1. an adlayer of acac on Ru(0001), 1.59 nm² cell, acac: acetylacetonate: rev-vdW-DF2 (remark: not checked against measurements; a forced packing, past saturation) mean formation energy per adsorbate at 5.0 per nm², referenced to CH4(g), H2O(g) and H2(g) 4.99 eV